DFT results

Crystal; Space group; System; Functional; Remark; E_surf [J/m²]; experiment
Ir3PtAl4; P4/mmm; (110) surface, 8.2 Å film; GGA-PBEsol; -; 2.25; -
vacancy-ordered double perovskite rubidium hexachlorozirconate; -; (111) facet, thickness t = 17.5 Å; r²SCAN; -; 0.08; -
Ir1 Ta1; I41/amd; (101) facet, thickness t = 10.6 Å; DFT-LDA; doubtful: it includes the strain energy of another functional's geometry; 3.46; -
Ni2 Ti13; P-1; (010) facet, thickness t = 12.8 Å; r²SCAN; -; 2.22; -
Al1 La1 O6 W1; P312; (11-20) facet, thickness t = 5.1 Å; HISS+SOC; doubtful: it includes the strain energy of another functional's geometry; 1.00; -
Au1 Ba1 Mg2; Cmcm; (001) facet, thickness t = 16.8 Å; BEEF-vdW; doubtful: it includes the strain energy of another functional's geometry; 0.66; -
SrSnS2; P21/m; (100) surface, 8.4 Å film; vdW-DF2; doubtful: it includes the strain energy of another functional's geometry; 0.44; -
TaW6; I4/mmm; (001) surface, 11.1 Å film; HSE; doubtful: it includes the strain energy of another functional's geometry; 4.93; -
AuCu4; Immm; (010) surface, 7.1 Å film; r²SCAN; -; 1.53; Cu0.8Au0.2 (alloy): mean surface energy = 1.16 J/m² (1123 K)
Au5 Hf1; Cmmm; (010) facet, thickness t = 12.0 Å; HSE; doubtful: it includes the strain energy of another functional's geometry; 0.98; -
Ti4CoBi2; I4/mcm; (101) surface, 4.4 Å film; PET-OMat-S (machine-learned potential); -; 1.32; -
Se1 Te1 Zn2; Cm; (010) facet, thickness t = 10.4 Å; r2SCAN+D4; doubtful: it includes the strain energy of another functional's geometry; 0.43; -